DFT results

crystal; case; theory; remark; result
clean NiSi(010) slab (Miller indices referred to the Pnma cell with b shortest); "surface Ni atom (bonded to 4 Si, and to C and Pt of the adsorbate; 0.3 Å above the adsorbate-free surface's top heavy atom) beside reacted Pt(MeCp)Me3 (split into C2H6Pt (on Ni and Si), C6H7 (on Ni and Si) and CH3 (on Si)), coverage 0.89 per nm²"; r2SCAN ΔSCF on r2SCAN+rVV10 geometries; "its lab check passed, but had no case like this; the thin slab distorts; the surface is metastable, as it has a lower form; its calibration, in a metal, may not carry over; other products may be lower"; core-level Ni 2p3/2 binding energy (from the Fermi level, calibrated to one measured line) 852.87 eV
bare Ni(111); "surface Ni atom (bonded to 9 Ni, and to O of the adsorbate; level with the adsorbate-free surface's top heavy atom; one of 3 alike) beside reacted MoO2Cl2 (split into ClMoO2 (on Ni) and Cl (on Ni)), coverage 1.20 per nm²"; PBEsol ΔSCF on r2SCAN+rVV10 geometries; "its lab check passed, but had no case like this; its calibration, in a metal, may not carry over; other products may be lower; about the mean of a spin-split line"; core-level Ni 2p3/2 binding energy (from the Fermi level, calibrated to one measured line) 851.93 eV
bare NiAl(110); "surface Ni atom (bonded to 6 Al and 4 Ni, and to W of the adsorbate; 0.2 Å below the adsorbate-free surface's top heavy atom) beside intact adsorbed WOCl4, coverage 1.08 per nm²"; PBEsol ΔSCF on r2SCAN+rVV10 geometries; "its lab check passed, but had no case like this; partly dissociated, with a bond stretched by over 18%"; "core-level Ni 2p3/2 binding energy (from the Fermi level, calibrated to one measured line) 853.01 eV; core-level Ni 2p3/2 binding-energy shift (relative to the substrate's own line) 0.14 eV"